Crystal  Symmetry  System  Method  Result  experiment
antifluorite magnesium silicide  -  -  r²SCAN  ρ 2.00 g/cc; energy above the convex hull of competing phases -85 meV atom⁻¹; crystal binding energy relative to isolated atoms 2.90 eV atom⁻¹  density 1.99 g/cm³ (cubic, 298 K)
HgYBr3  #147  gap: HSE06, wavelength: 589, thickness: 500  r2SCAN+rVV10 with independent particles and HSE06's gap  high-frequency dielectric constant ε_∞ in the independent-particle approximation 4.78  -
ScCsF4  #123  -  r²SCAN  incompressibility 47 GPa  -
Cs2MgC2O6  #166  -  r²SCAN  ε_elec from r2SCAN 2.68  -
NiSnTe2  R-3m  -  DFT-LDA  net spin moment 0.00 μB/atom  -
ReMnO2Cl4  #87  -  r2SCAN+rVV10  computed min. direct gap 0.11 eV  -
ReMoBa2O6  #225  -  r2SCAN+U  ρ 8.01 g/cc; energy above the convex hull of competing phases -14 meV atom⁻¹; density of states at the Fermi level 0.34 per eV per atom  -
TaTiCrO6  #8  -  r²SCAN  ρ 6.47 g/cc; energy above the convex hull of competing phases 4 meV atom⁻¹; crystal binding energy relative to isolated atoms 6.68 eV atom⁻¹  -